CFeGaSc2 in P4/mmm, #123 was studied in PBEsol, where its formation energy equals -0.56 eV per atom.